Simulation summary

| compound | system | theory | remark | longest Ru-Cl bond length in the adsorbate [Å] |
|---|---|---|---|---|
| adsorbed RuCl2(CO)3 on Al-terminated RuAl(100) carrying 22.3 pre-adsorbed Ru per nm² | cell cross-section 1.07 nm^2 | rev-vdW-DF2 | the layer rearranges into a lower form than its reference; an adsorbed state may be short-lived; it may split as it lands; the layer has a lower arrangement that the search missed; the layer is metastable | 2.69 |